First-principles data

Formula & Symmetry & Case & Functional & Remark & Result \\
\hline
CaZnPb & - & (10-10) film, about 12 Å thick, with Ga for the outermost Zn & r2SCAN & - & workfunction 4.54 eV \\
Zr5NbC5 & C2/m & Mo substituting for Zr (site 1 of 3), 1 in 15 & HSE06 & - & density of states within about 0.4 eV of the Fermi energy 0.271 states/eV per atom \\
Sr$_{2}$Pt$_{4}$NiSi$_{3}$ & P-4m2, No. 115 & neutral Si vacancy (4-fold site), 30-atom simulation cell & r2SCAN & - & density of states within about 0.4 eV of the Fermi energy 0.588 states/eV per atom \\
PH$_{4}$Br (phosphonium bromide) & P4/nmm, No. 129 & neutral H vacancy, 48 atoms per supercell, pure elements as reference & rVV10 & - & energy of formation 1.44 eV \\
(11-20)-oriented YMnC$_{2}$ surface & P6$_{3}$/mmc, No. 194 & 6.7 Å thick layer & PBEsol+DMFT & - & long-time d-shell moment in the paramagnet (maximum over sites) 2.595 Bohr magnetons; largest unscreened (instantaneous) d-shell local moment 2.970 Bohr magnetons \\
(1 0 0)-oriented orthorhombic silver indium selenide surface & - & 7.3 Å thick layer & HSE06 & - & ionization potential (IP) 6.26 eV \\
CaCuBN & P4/nmm, No. 129 & neutral Cu vacancy, 32-atom simulation cell & MS1 & - & density of states within about 0.4 eV of the Fermi energy 0.273 states/eV per atom \\
(0 0 1)-oriented AgCuF$_{3}$ surface & Pnma, No. 62 & 8.3 Å thick layer & r2SCAN & - & max. atomic spin moment m$_{s}$ 0.780 Bohr magnetons \\
RuO3 & P6322 & (11-20) surface, 9.4 Å film & r2SCAN & - & workfunction 6.79 eV \\
InAlSb2 & Cm & (010) surface, 8.4 Å film & PBEsol & doubtful & density of states within about 0.2 eV of the Fermi energy 0.360 states/eV per atom \\
(1 0 0)-oriented Sc$_{5}$In$_{2}$Al surface & I4/mmm, No. 139 & 8.9 Å thick layer & r2SCAN & - & density of states within about 0.2 eV of the Fermi energy 1.294 states/eV per atom \\
GaAlPSb & P2/m, No. 10 & - & PET-OMat-S+D3(BJ) (machine-learned potential) & - & average volume per atom 24.8 Å³/atom \\
RbKNa2Se2 & P4mm & - & optB88-vdW & - & average volume per atom 29.7 Å³/atom \\
YScIn$_{4}$N$_{6}$ & C2/m, No. 12 & - & mBJ & - & harmonic mean of the directional hole effective masses 0.544 m_0 \\
NaI$_{3}$O$_{8}$ & P-4, No. 81 & substitutional P impurity at the O site (site 4 of 4), 6.25% P substitution & MN15-L & - & M$_{tot}$ per cell 1 Bohr magnetons; max. atomic spin moment m$_{s}$ 0.413 Bohr magnetons \\
Mg4IrRh3 & R-3m & (10-10) surface, 3.8 Å film & r2SCAN & - & density of states within about 0.2 eV of the Fermi energy 0.844 states/eV per atom \\
(0 1 0)-oriented Ge$_{6}$TeSe$_{5}$ surface & Cm, No. 8 & 17.8 Å thick layer & PBE0@PBE & - & ionization potential (IP) 5.38 eV \\
MoMn$_{2}$B$_{4}$ & Immm, No. 71 & - & HISS & - & calculated E$_{gap}$ 0.00 eV \\
Rh$_{3}$AuZn$_{4}$ & Pmmm, No. 47 & - & r2SCAN & - & density of states within about 0.4 eV of the Fermi energy 0.321 states/eV per atom \\
(11-20)-oriented Mn$_{3}$Co$_{3}$Si$_{2}$ surface & R3m, No. 160 & 5.9 Å thick layer & LDA & - & workfunction 4.31 eV \\
ordered InAs$_{0.75}$Sb$_{0.25}$ & Pmm2, No. 25 & substitutional S impurity at the As site (site 2 of 2), sublattice concentration 1/12 & HSE06 & - & calculated highest occupied to lowest unoccupied eigenvalue gap 0.000 eV \\
(1 0 0)-oriented CoPt$_{2}$Cu$_{4}$ surface & Immm, No. 71 & 6.7 Å thick layer & PBEsol & - & workfunction 4.73 eV \\
Co8Mn3AlGa4 & Pm-3m & - & PBEsol & - & average volume per atom 11.2 Å³/atom \\
(1 0 0)-oriented RbClF surface & I4/mmm, No. 139 & 7.9 Å thick layer & SevenNet-l3i5 (machine-learned potential) & - & E$_{surf}$ 0.30 J m⁻² \\